Simulation summary

Crystal; Space group; System; Method; Result
EuPd2Si2; I4/mmm; -; PBE; magnetic moment per atom 1.36 μB/atom
MnP2SnS6; C2; free-standing 2D crystal, 1 layer; rev-vdW-DF2; energy of cleavage 0.26 J/m2
Ni3P2Cl2; C2/m; -; PBE; smallest interatomic separation 2.242 Å
AlGaNP; R3m; (11-20) slab, 6.9 Å film; r²SCAN; calculated direct band gap 1.062 eV